Computed values

| compound | symmetry | case | functional | DOS near EF (about ±0.2 eV) [states/eV per atom] |
|---|---|---|---|---|
| ordered Zr0.25Ti0.75Si0.5Ge0.5 | Pm | - | DFT (PBE) | 0.440 |
| LiSb2 | Cmcm | +1.5% biaxial strain in the (100) plane, other dimensions held | DFT (PBEsol) | 0.352 |